| formula | symmetry | case | functional | remark | result |
|---|---|---|---|---|---|
| NbLa$_{2}$LiO$_{6}$ | #14 | under uniaxial strain of +0.5% in the [001] direction | r²SCAN | - | volume 13 Å³/atom |
| Ag$_{5}$Au$_{4}$ | #139 | - | OFR2 | - | theoretical band gap 0.0 eV |
| K$_{2}$SI$_{3}$Br$_{3}$ | #42 | - | WC | doubtful | hole mass (harmonic mean over directions) 0.778 m_e |
| CdCu$_{2}$SiSe$_{2}$Te$_{2}$ | #5 | - | MS-PBEl | - | formation energy -0.2 eV/atom |
| C4H4Cl2HgN2O | P21/c | at 1.5 GPa | SCAN+rVV10 | - | theoretical band gap 3.1 eV |
| PbSn$_{3}$Au$_{2}$Sr$_{3}$ | #1 | ordered P1 structure with 50% unlike-atom pairs | GGA-PBEsol | - | density 7.957 g/cm³; mean distance to the nearest neighbour 2.933 Å; lattice constant a 6.261 Å; lattice constant b 9.317 Å; lattice constant c 9.939 Å |
| ruthenium dioxide | #136 | biaxially strained by +1% in the (110) plane | PET-OMAD-S (machine-learned potential) | - | energy relative to the unstrained cell 4.194 meV/atom; mean in-plane stress, positive in tension 6.473 GPa |
| PdWTa$_{6}$ | #139 | - | r²SCAN | - | density 16.51 g/cm³; mean distance to the nearest neighbour 2.808 Å; lattice constant a 4.562 Å; lattice constant c 13.30 Å; mean distance from the Ta site to its 14 nearest neighbours 3.014 Å |
| C$_{7}$H$_{5}$NS$_{5}$ | #2 | - | HSE06+D3(BJ) | doubtful: the cells may differ in a second way, such as a distortion that only some of them made, so their differences needn't come from the stated change | theoretical smallest direct gap 1.870 eV; hole mass (harmonic mean over directions) 1.706 m_e |
| SnPb$_{3}$Se$_{4}$ | #121 | cell parameters taken from Cd$_{3}$SnSe$_{4}$ | GGA-PBEsol | - | density of states within about 0.2 eV of the Fermi level 0.427 states/eV per atom |
| ZnGa5 | Cmmm | - | r²SCAN | - | lattice constant a 3.968 Å; lattice constant b 13.11 Å; lattice constant c 3.972 Å; density 6.655 g/cm³; mean distance to the nearest neighbour 2.807 Å |
| Cd$_{2}$SnPb$_{3}$Te$_{6}$ | #164 | ordered P$\bar{3}$m1 structure with 0% unlike-atom pairs | MACE-MPA-0 (machine-learned potential) | - | energy relative to the P3m1 order -0.523 meV/atom |
| Ga$_{2}$Au$_{2}$ZrMg$_{2}$ | #166 | - | LDA | - | density of states within about 0.2 eV of the Fermi level 0.422 states/eV per atom |
| ordered SnZnTe$_{0.75}$Se$_{1.25}$ | #8 | - | BEEF-vdW | doubtful: it includes the strain energy of another functional's geometry | formation energy -0.4 eV/atom |
| NiPt | Pmma | at 9 GPa | r²SCAN | - | lattice constant a 4.259 Å; lattice constant b 2.709 Å; lattice constant c 4.406 Å; density 16.58 g/cm³; mean distance to the nearest neighbour 2.559 Å; shortest distance from Pt to its first shell of neighbours 2.559 Å |
| NpOSe | #129 | under uniaxial strain of +2.4% in the [100] direction | GGA-PBEsol | - | net magnetic moment 1.0 μB/atom |
| MgGeSe$_{2}$ | #123 | - | PET-MAD-S 1.6 (machine-learned potential) | - | bulk modulus 62 GPa |
| TlPd$_{2}$Pt | #123 | - | HSE06 | - | density of states within about 0.2 eV of the Fermi level 0.475 states/eV per atom; mean Fermi velocity 5.827 10⁵ m/s |
| CoB | Pnma | +4.5% shear strain between [100] and [010] | r²SCAN-L | doubtful: the average over energy may be far from the value at the Fermi level itself, and can even change the other way | density of states within about 0.2 eV of the Fermi level 0.209 states/eV per atom |
| C$_{8}$H$_{4}$Cl$_{2}$N$_{2}$ | #15 | 4 GPa | r²SCAN+D3(BJ) | - | lowest optical phonon at the zone centre (negative if imaginary) 59.71 cm⁻¹ |
| In$_{7}$Cd | #225 | - | HSE06 | doubtful | density of states within about 0.2 eV of the Fermi level 0.440 states/eV per atom |
| PtHgF6 | R-3 | on the lattice of NiHgF6 | HSE06 | - | theoretical smallest direct gap 3.889 eV |
| NiPd$_{4}$Co$_{5}$ | #156 | - | r²SCAN | doubtful: it includes the strain energy of another functional's geometry | formation energy 0.1 eV/atom |
| Sn$_{2}$Rh | #64 | biaxially strained by +2% in the (010) plane | SCAN | - | density of states within about 0.4 eV of the Fermi level 0.348 states/eV per atom |